[r²SCAN+rVV10] BiRhF6 (R-3), ruthenium-for-rhodium substitution, site fraction 1/4: ΔE_sub = -0.01 eV
[LAK] Hf2ZrSe6, neutral selenium vacancy defect (next to 2 Hf and 1 Zr) in a sheet, periodic cell with 27 atoms: work function = 4.66 eV
[vdW-DF-cx] B2 NiAl (Pm-3m): electronic density of states near the Fermi level (within about 0.4 eV) = 0.444 states/eV per atom
[MS-PBEl] Hf9TiIn2 (P4/mmm), Ta substituting for Hf (site 2 of 4), 1 in 18: ΔE_sub = 0.54 eV
[DFT-PBEsol] Ba2AuO4 (I4/mmm), (001) surface, 6.4 Å film: theoretical bandgap = 0.00 eV
[TM] CrRh2, (001) film, about 11 Å thick: work function = 4.95 eV
[AM05] MoPt2-type WPt2, silicon-for-tungsten substitution, site fraction 1/9: electronic density of states near the Fermi level (within about 0.4 eV) = 0.513 states/eV per atom
[DFT-PBEsol] MgY2Cu2 (P4/mbm), (100) face, 7.6 Å slab: E_surf = 1.34 J m-2
[PET-OMat-S (machine-learned potential)] RbSbS2 (P-1), neutral interstitial antimony, 32-atom cell, chemical potentials of the pure elements: energy of formation = 1.45 eV
[r²SCAN+D4] ordered InSe0.25S0.75 (P1) (remark: doubtful: it includes the strain energy of another functional's geometry): E_f = -0.71 eV atom⁻¹
[DFT-PBEsol] ordered Ba0.2Sr0.8O (C2/m), (010) face, 7.3 Å slab: IP = 3.05 eV
[optB88-vdW] Ag8Sn3 (C2/m): electronic density of states near the Fermi level (within about 0.4 eV) = 0.307 states/eV per atom
[optB86b-vdW] La2Pt3InGa4 (C222), lead-for-gallium substitution (site 1 of 3), site fraction 1/12: electronic density of states near the Fermi level (within about 0.4 eV) = 0.539 states/eV per atom
[optB88-vdW] MnNi3 (P63/mmc), cadmium-for-manganese substitution, site fraction 1/6 (remark: doubtful: it includes the strain energy of another functional's geometry): ΔE_sub = 1.03 eV
[G0W0+BSE] Sr2CaAs2O8 (R-3m): binding energy of the lowest Q = 0 exciton = 0.739 eV, energy of the lowest optically active exciton = 6.400 eV, n(589 nm) with excitonic effects = 1.810
[GAM] SrZn2 (P63/mmc), (11-20) face, 8.7 Å slab: work function = 3.09 eV
[DFT-HSE06] Al4CO4 (Cmc21), niobium-for-aluminum substitution (site 3 of 3), with 4.17% niobium (remark: doubtful: differences from other cells or methods may come from unequal k-meshes, smearings or other settings): largest on-site spin moment = 0.895 Bohr magnetons
[DFT-PBEsol] HfZrSbAs (P-6m2), (11-20) surface, 9.7 Å film: work function = 4.02 eV
[optPBE-vdW] Zr2CuS4 (I41/amd), zinc-for-copper substitution, site fraction 1/4: ΔE_sub = -0.13 eV
[r²SCAN+D3(BJ)] BaSe2O5 (C2/c), neutral O vacancy (site 1 of 3), 32-atom cell: avg. 1NN radial relaxation around the defect (+ outward, − inward) = -0.329 Å, largest atomic shift in the host crystal = 0.356 Å
[DFT-PBEsol] Eu (P63/mmc), (10-11) face, 11.6 Å slab: spin polarization near the Fermi level = 41.30 %, largest on-site spin moment = 7.308 Bohr magnetons
[DFT-r2SCAN] AgCu3In (P-1) (remark: doubtful: it includes the strain energy of another functional's geometry): E_f = 0.04 eV atom⁻¹
[DFT-PBEsol] perovskite SrSnO3 (Pnma), phosphorus-for-oxygen substitution (5-fold site), site fraction 1/24: total spin moment m_s of the cell = 1 Bohr magnetons, largest on-site spin moment = 0.444 Bohr magnetons
[HSEsol] LaSeO3F (P-1), (100) face, 9.2 Å slab: IP = 7.90 eV